First-principles data

scalar-relativistic MP2 run on isolated Mg⁰–Y⁰ atom pair, lowest electronic state found, classical scattering by the repulsive part of the potential, by centre-of-mass energy (remark: not checked against measurements; less sure, as one determinant describes the pair poorly) finished: momentum-transfer cross section (at 100 eV) = 3.79 Å², momentum-transfer cross section (at 300 eV) = 2.04 Å², momentum-transfer cross section (at 1000 eV) = 0.989 Å², momentum-transfer cross section (at 3000 eV) = 0.456 Å²